Computed values

| Compound | Symmetry | System | Functional | Result |
|---|---|---|---|---|
| AgCrS4Sn | Imma | T/K = 600 | r2SCAN | a-axis phonon thermal conductivity κph 1.9 W/(m·K); b-direction phonon thermal conductivity kph 1.9 W/(m·K); lattice part of the thermal conductivity along c 1.7 W/(m·K) |
| CuKS4Tb2 | Cmcm | T/K = 600 | r2SCAN | a-axis phonon thermal conductivity κph 2.1 W/(m·K); b-direction phonon thermal conductivity kph 1.1 W/(m·K); lattice part of the thermal conductivity along c 1.2 W/(m·K) |
| Cu2MgSe3SiTe | Cm | T/K = 300 | r2SCAN | a-axis phonon thermal conductivity κph 4.2 W/(m·K); b-direction phonon thermal conductivity kph 4.7 W/(m·K); lattice part of the thermal conductivity along c 4.1 W/(m·K) |
| LaO6RhSr3 | R-3c | T/K = 300 | r2SCAN | a-axis phonon thermal conductivity κph 3.0 W/(m·K); b-direction phonon thermal conductivity kph 3.0 W/(m·K); lattice part of the thermal conductivity along c 4.8 W/(m·K) |
| Ga2Te5 | I4/m | T/K = 300 | r2SCAN+rVV10 | a-axis phonon thermal conductivity κph 2.5 W/(m·K); b-direction phonon thermal conductivity kph 2.5 W/(m·K); lattice part of the thermal conductivity along c 4.2 W/(m·K) |
| B2Ba2ClGdO6 | P21/m | T/K = 300 | r2SCAN | a-axis phonon thermal conductivity κph 1.3 W/(m·K); b-direction phonon thermal conductivity kph 1.3 W/(m·K); lattice part of the thermal conductivity along c 1.0 W/(m·K) |
| CoMg6MnO8 | P4/mmm | T/K = 600 | r2SCAN+U | lattice thermal conductivity (kL) 12 W/(m·K); κ_lat without phonon-isotope scattering 12 W/(m·K); κL at 100 nm grain size 7.2 W/(m·K); thermal diffusivity due to phonons 2.9 mm²/s; isochoric volumetric heat capacity 4.03 MJ/(m³ K); anharmonic phonon linewidth as a percentage of phonon frequency (weighted by heat capacity) 3.0 |
| Bi3BrSe4 | C2/m | T/K = 300 | r2SCAN+rVV10 | lattice thermal conductivity (kL) 0.85 W/(m·K); κ_lat without phonon-isotope scattering 0.85 W/(m·K); κL at 100 nm grain size 0.69 W/(m·K); thermal diffusivity due to phonons 0.60 mm²/s; isochoric volumetric heat capacity 1.40 MJ/(m³ K); anharmonic phonon linewidth as a percentage of phonon frequency (weighted by heat capacity) 3.1 |
| V3Se4 | C2/m | at 600 K | r2SCAN | a-axis phonon thermal conductivity κph 3.2 W/(m·K); b-direction phonon thermal conductivity kph 4.1 W/(m·K); lattice part of the thermal conductivity along c 3.2 W/(m·K) |
| O2Rb6Se | P31m | T/K = 300 | r2SCAN+rVV10 | a-axis phonon thermal conductivity κph 0.88 W/(m·K); b-direction phonon thermal conductivity kph 0.88 W/(m·K); lattice part of the thermal conductivity along c 0.43 W/(m·K) |
| CrSbSe3 | Pnma | at 300 K | r2SCAN+rVV10 | lattice thermal conductivity (kL) 2.3 W/(m·K); κ_lat without phonon-isotope scattering 2.4 W/(m·K); κL at 100 nm grain size 1.7 W/(m·K); thermal diffusivity due to phonons 1.4 mm²/s; isochoric volumetric heat capacity 1.67 MJ/(m³ K); anharmonic phonon linewidth as a percentage of phonon frequency (weighted by heat capacity) 1.5 |
| ScGa7N8 | Cm | at 300 K | r2SCAN | lattice thermal conductivity (kL) 90 W/(m·K); κ_lat without phonon-isotope scattering 98 W/(m·K); κL at 100 nm grain size 29 W/(m·K); thermal diffusivity due to phonons 36 mm²/s; isochoric volumetric heat capacity 2.51 MJ/(m³ K); anharmonic phonon linewidth as a percentage of phonon frequency (weighted by heat capacity) 0.29 |
| MnS4Sc2 | C2/m | T/K = 600 | r2SCAN | a-axis phonon thermal conductivity κph 1.3 W/(m·K); b-direction phonon thermal conductivity kph 2.3 W/(m·K); lattice part of the thermal conductivity along c 1.8 W/(m·K) |
| Mn2GeSe4 | I-42m | at 600 K | r2SCAN+rVV10 | lattice thermal conductivity (kL) 1.6 W/(m·K); κ_lat without phonon-isotope scattering 1.6 W/(m·K); κL at 100 nm grain size 1.3 W/(m·K); thermal diffusivity due to phonons 1.0 mm²/s; isochoric volumetric heat capacity 1.59 MJ/(m³ K); anharmonic phonon linewidth as a percentage of phonon frequency (weighted by heat capacity) 3.8 |
| CuZn2AlTe4 | I-42m | at 300 K | r2SCAN+rVV10 | a-axis phonon thermal conductivity κph 13 W/(m·K); b-direction phonon thermal conductivity kph 13 W/(m·K); lattice part of the thermal conductivity along c 12 W/(m·K) |
| CuPS4 | C2/c | T/K = 300 | r2SCAN+rVV10 | a-axis phonon thermal conductivity κph 5.6 W/(m·K); b-direction phonon thermal conductivity kph 0.47 W/(m·K); lattice part of the thermal conductivity along c 0.67 W/(m·K) |
| ClOV | Pmmn | T/K = 600 | r2SCAN+U+rVV10 | a-axis phonon thermal conductivity κph 10 W/(m·K); b-direction phonon thermal conductivity kph 9.4 W/(m·K); lattice part of the thermal conductivity along c 0.87 W/(m·K) |
| CaCuO7P2 | P21/c | T/K = 300 | r2SCAN | a-axis phonon thermal conductivity κph 2.4 W/(m·K); b-direction phonon thermal conductivity kph 3.2 W/(m·K); lattice part of the thermal conductivity along c 2.8 W/(m·K) |
| AlO6SbV | P42nm | T/K = 600 | r2SCAN+U | lattice thermal conductivity (kL) 9.0 W/(m·K); κ_lat without phonon-isotope scattering 9.1 W/(m·K); κL at 100 nm grain size 6.3 W/(m·K); thermal diffusivity due to phonons 2.4 mm²/s; isochoric volumetric heat capacity 3.71 MJ/(m³ K); anharmonic phonon linewidth as a percentage of phonon frequency (weighted by heat capacity) 2.3 |
| O11Si4V2 | P-1 | T/K = 600 | r2SCAN+U | a-axis phonon thermal conductivity κph 2.4 W/(m·K); b-direction phonon thermal conductivity kph 1.7 W/(m·K); lattice part of the thermal conductivity along c 2.1 W/(m·K) |
| Ca2MgMoO6 | P21/c | at 300 K | r2SCAN | lattice thermal conductivity (kL) 4.9 W/(m·K); κ_lat without phonon-isotope scattering 5.0 W/(m·K); κL at 100 nm grain size 3.6 W/(m·K); thermal diffusivity due to phonons 1.8 mm²/s; isochoric volumetric heat capacity 2.77 MJ/(m³ K); anharmonic phonon linewidth as a percentage of phonon frequency (weighted by heat capacity) 2.3 |
| Ga2NiO6Te | C2/c | T/K = 300 | r2SCAN+U | lattice thermal conductivity (kL) 7.7 W/(m·K); κ_lat without phonon-isotope scattering 7.8 W/(m·K); κL at 100 nm grain size 4.8 W/(m·K); thermal diffusivity due to phonons 2.9 mm²/s; isochoric volumetric heat capacity 2.67 MJ/(m³ K); anharmonic phonon linewidth as a percentage of phonon frequency (weighted by heat capacity) 1.8 |
| Cs2LiO4P | Cmc21 | T/K = 300 | r2SCAN | lattice thermal conductivity (kL) 1.2 W/(m·K); κ_lat without phonon-isotope scattering 1.2 W/(m·K); κL at 100 nm grain size 0.96 W/(m·K); thermal diffusivity due to phonons 0.67 mm²/s; isochoric volumetric heat capacity 1.73 MJ/(m³ K); anharmonic phonon linewidth as a percentage of phonon frequency (weighted by heat capacity) 4.2 |
| Ba3Fe2O9Rh | P63mc | T/K = 300 | r2SCAN+U | lattice thermal conductivity (kL) 3.0 W/(m·K); κ_lat without phonon-isotope scattering 3.0 W/(m·K); κL at 100 nm grain size 2.3 W/(m·K); thermal diffusivity due to phonons 1.2 mm²/s; isochoric volumetric heat capacity 2.56 MJ/(m³ K); anharmonic phonon linewidth as a percentage of phonon frequency (weighted by heat capacity) 2.5 |